- Hg<sub>2</sub>PbS<sub>3</sub> (Cc, monoclinic): r2SCAN0 calculated band gap 2.55 eV
- CsKIn2F6 (R3): HSE calculated band gap 4.10 eV
- H2TeNF5 (P21), at 1.5 GPa: DD-r2SCANH calculated band gap 6.65 eV
- Mo<sub>3</sub>S<sub>4</sub>Se<sub>2</sub> (Cm, monoclinic), under 6 GPa pressure: HSE06+D3 calculated band gap 1.01 eV
- C<sub>14</sub>H<sub>24</sub>Si<sub>2</sub> (C2/m, monoclinic), under 2 GPa pressure: GGA-PBEsol calculated band gap 4.39 eV
- C<sub>4</sub>Cl<sub>3</sub>CoO<sub>4</sub>Si (R3, rhombohedral): r2SCAN+D3(BJ) calculated band gap 4.13 eV
- MnLaNP (P4/nmm, tetragonal), ferromagnetic configuration: rev-vdW-DF2+SOC calculated band gap 0.00 eV
- ordered Mg<sub>0.5</sub>Cd<sub>0.5</sub>Te (Amm2, orthorhombic), uniaxial [010] strain of +3%: r²SCAN calculated band gap 1.77 eV
- Pb<sub>2</sub>ZrCaO<sub>6</sub> (F-43m, cubic), lattice fixed to that of CaTiPb<sub>2</sub>O<sub>6</sub>: revM11 calculated band gap 9.86 eV
- Mo<sub>3</sub>TiSSe<sub>7</sub> (Cm, monoclinic): mBEEF calculated band gap 0.00 eV
- RuNiLaSi<sub>2</sub> (P4/nmm, tetragonal): GGA-PBEsol calculated band gap 0.00 eV
- β-Mo<sub>2</sub>N: MS1 calculated band gap 0.00 eV; vs expt.: Mo2N (phase not stated): band gap = 0 eV (a metal, no gap)
- ScBa<sub>2</sub>Se<sub>4</sub> (I4/mmm, tetragonal): LDA calculated band gap 0.00 eV
- GaCo<sub>3</sub>Ti<sub>2</sub> (R-3m, rhombohedral): WC calculated band gap 0.00 eV
- Sc<sub>2</sub>SiSe (R-3m, rhombohedral), uniaxial [11-20] strain of +3%: HSE calculated band gap 0.00 eV
- HfMgN<sub>2</sub> (P3m1, trigonal), -1.5% (11-20) biaxial strain, out-of-plane dimension fixed: r²SCAN calculated band gap 2.80 eV